First-principles data

With ωB97M-V//ωB97X-D3(BJ), we obtain for gaseous SeH(OiPr) (name: hydrido(isopropoxo)selenium) (remark: not checked against measurements; spin-contaminated) an anion vertical detachment energy of 2.25 eV.
Calculations on gaseous SiF3(Me-amd) (name: (N,N'-dimethylacetamidinato)trifluorosilane) with B2GP-PLYP-D3(BJ)//ωB97X-D3(BJ) (remark: not checked against measurements; the ion is at best metastable) yield an anion vertical detachment energy of 1.29 eV.